Calculated properties

| Compound | Space group | Theory | Result |
|---|---|---|---|
| PbY2Te4 | P2/m | HSE | calculated lowest direct bandgap 1.79 eV; calculated density 5.92 g/cm3; E$_{hull}$ (compound itself excluded from the hull) 28 meV atom⁻¹ |
| K4(C4H4O6)2·H2O | C2 | r²SCAN, static, by perturbation theory | static SHG d$_{max}$ (parallel polarizations) 0.23 pm/V; powder average of the second-order non-linear coefficient d at zero frequency 0.17 pm/V |
| MoHoCa2O6 | P2_1/c, no. 14 | r²SCAN | TDDFT reflectance at 58.4 nm 5.1 %; TDDFT reflectance at 30.4 nm 4.11 %; attenuation length at a wavelength of 58.4 nm from time-dependent DFT 10.5 nm; attenuation length at a wavelength of 30.4 nm from time-dependent DFT 9.3 nm |
| ZnIn$_2$SnP$_4$ | I$\bar{4}$2m, No. 121 | AMSET without the carriers' screening of phonons (r²SCAN's bands fitted to HSE06's, with spin-orbit coupling) | relative contribution of polar optical phonons to hole scattering in the pure crystal at 300 K 86 %; thermoelectric power factor (PF) anisotropy ratio, best/worst axis, with hole doping optimized for the best axis (AMSET, T = 300 K) 1.0; maximum p-type power factor along the best axis at 300 K from AMSET 22.5 μW/(cm K²); electrical conductivity σ computed with AMSET for 10¹⁹ cm⁻³ hole doping at 300 K 137 S/cm; μ$_h$ (p = 10¹⁹ cm⁻³, 300 K, AMSET) 85 cm² V⁻¹ s⁻¹ |